Simulation summary

- B2 SrS(111) surface, half a plane of S termination above Sr, from the bulk band edges: r²SCAN E_vac − E_VBM 4.51 eV
- AuYGe(10-10) surface in No. 186, AuGe termination above 2 Y: r²SCAN half the trace of the surface stress tensor (tensile positive) 1.6 N/m
- CaCu3Ru4O12 in Im-3, (100) surface, ending in CaCu3O4 over 2 O: r²SCAN vacuum work function 4.09 eV
- In7AlAs8 in F-43m, As on In's site, site 4a at 0 0 0: r2SCAN+rVV10 with HSE06 band edges (remark: further charges may be stable) unpaired-electron count n_unp at a net charge of +2 0.00, unpaired-electron count n_unp at a net charge of +1 1, unpaired-electron count n_unp at a net charge of 0 0.00